DFT results

[rev-vdW-DF2] a parallel bilayer of InSe in AbbA BccB stacking, at -2% biaxial strain, sites lettered from the bottom, anions in capitals (remark: not checked against measurements): change in electrostatic potential from the bottom vacuum to the top vacuum = -15.4 mV, interlayer shear mode of rigid layers = 12.3 cm-1, wavenumber of the rigid-layer breathing mode = 22.7 cm-1, difference in mean electrostatic potential at the atomic sites (upper layer minus lower) = -15.1 mV